Computed values

HfZr₄C₅ (space group I4/mmm, #139) / r²SCAN / mean atoms-in-molecules (AIM) charge on Hf: 2.06 e / mean atoms-in-molecules (AIM) charge on Zr: 2.00 e / mean atoms-in-molecules (AIM) charge on C: -2.01 e
Nb3Cl7 (space group Cmce) / r2SCAN shifted to the HSE06 gap / calculated optical absorption onset relative to E_g: 0.01 eV / optical absorption edge at 10 μm⁻¹ (direct transitions only): 1.46 eV / α at 589 nm (direct transitions only): 0.21 per μm / ideal solar cell efficiency η (thickness L = 0.5 μm, direct absorption): 24.3 %
Hf₄Mn₃Rh (space group P2/m, #10) / r²SCAN / average volume per atom: 18 Å³ per atom
Sc₂CoCuGa₄ (space group Amm2, #38) / r²SCAN / ε_2 at 0.5 eV excluding the intraband (Drude) term: 38 / ε_2 at 0.75 eV excluding the intraband (Drude) term: 28 / ε_2 at 1 eV excluding the intraband (Drude) term: 29 / ε_2 at 1.25 eV excluding the intraband (Drude) term: 24 / ε_2 at 1.5 eV excluding the intraband (Drude) term: 29 / ε_2 at 2 eV excluding the intraband (Drude) term: 22
C₂₆H₂₄N₂O₆ (space group P-1, #2) / r2SCAN+rVV10 / nitrogen 2p occupation number per atom: 2.3 / occupied N 2p band center relative to the valence band maximum: -7.33 eV
Ca₆PdAg (space group I4/mmm, #139) / r²SCAN / light transmittance τ_v of a 10 nm layer: 61 % / width of the hyperbolic region: 0.00 eV / mean imaginary part of the interband dielectric function from 800 to 2500 nm: 26
GaTi2V2Se8 (space group Imm2) / r²SCAN / occupied V 3d band center relative to the valence band maximum: -1.67 eV / selenium 4p occupation number per atom: 4.5 / occupied Se 4p band center relative to the valence band maximum: -3.02 eV
TiMn₄Sn (space group F-43m, #216) / r²SCAN / Mn-projected spin moment magnitude from a calculation with spin-orbit coupling: 2.82 μB